substitutional ruthenium on an tantalum site in a-Ta2N (sample mean, one value per site) was studied in DFT (r2SCAN) (remark: a learned potential made the glass), where its net Bader charge of Ru equals -0.23 e, its Ru Bader volume equals 16.8 Å3, its μ(Ru) equals 0.0 μ_B and its dNN of Ru equals 2.09 Å.

A W atom occupying an Al lattice site (W_Al) in ordered Ga0.125Al0.875N (Cm) (ordered-alloy cell, site 4b, N coordination number 4, mean interatomic distance to these N atoms 1.89 Å) was studied in DD-RSH-CAM, where its minimum W–N interatomic distance in charge state +3 equals 1.85 Å, its displacement of W from the lattice site in charge state +3 equals 0.03 Å, its minimum W–N interatomic distance in charge state +2 equals 1.89 Å, its displacement of W from the lattice site in charge state +2 equals 0.10 Å, its minimum W–N interatomic distance in charge state +1 equals 1.97 Å and its displacement of W from the lattice site in charge state +1 equals 0.18 Å.

GaEt3 adsorbed on bare bixbyite Y2O3(111) (adsorbed without dissociation, 0.52/nm²) was studied in r2SCAN+rVV10, where its adsorption-induced deformation energy of the surface equals 0.26 eV, its distortion energy of the adsorbate, E_dist,ads equals 0.65 eV, its adsorbate-surface interaction energy E_int at the adsorbed geometry equals -3.42 eV and its nonlocal dispersion contribution to the adsorption energy equals -0.63 eV.

Within HSE06 on r2SCAN geometries, F interstitial at a threading edge dislocation in GaN (gallium mononitride) (P63mc) (Burgers vector 1/3⟨11-20⟩, line along [0001], glide plane (1-100), core structure: 5/7 ring, one defect per 10.4 Å of line) (remark: the same calculation in r2SCAN missed its lab check in Si) is found to have a segregation energy to the dislocation with EF at VBM + 1.6 eV, sign chosen so that positive means attraction of 4.38 eV and a segregation energy to the dislocation with EF at VBM + 2.8 eV, sign chosen so that positive means attraction of 3.15 eV.

the GSFE-curve midpoint (u/b = 0.5, b = 1/6[11-2]) on (111) in random fcc Cu0.25Au0.75 (local composition same as the bulk alloy (unsegregated)) was studied in PBEsol on r2SCAN geometries (remark: not checked against measurements), where its E_GSF equals 113 mJ/m².

S on Si's site next to Sn on Si's site in diamond cubic Si (Fd-3m) (charge +2, atom: Si with 3 Si at 2.35 to 2.37 Å and 1 S at 2.39 Å, 2.4 Å from the defect) was studied in r2SCAN ΔSCF (remark: such values missed their lab check; one k-point can split like atoms by about 0.3 eV; the frozen core may make Si's shifts 10 to 20% too large), where its Si 2p initial-state CLS vs. defect-free bulk equals 1.58 eV.

N on O's site next to Si on Hf's site in HfZrO4 (Pc) (an ordered alloy, in its lowest form at each charge) was studied in hybrid DFT (HSE06) (remark: its two charges lie on unlike sites or axes; not checked against measurements), where its trap level Et − Ev (1-/2+) equals 2.21 eV, its shift per unit pressure of the (+2/-1) defect level measured from the valence band edge, ET − EV equals 11 meV/GPa and its pressure coefficient of EC − ε(+2/-1) equals 0 meV/GPa.

A Cl atom (bonded to W, and to Al of the surface; one of 4 alike) of intact adsorbed WCl5 on pristine NiAl(110) (adsorbed at a surface density of 1.08 × 10¹⁴ per cm²) was studied in RPBE ΔSCF on r2SCAN+rVV10 geometries (remark: not checked against measurements), where its Cl 2p3/2 XPS chemical shift referenced to Cl bonded to H in the free HCl molecule after addition of the adsorbate-free surface's work function equals -4.26 eV.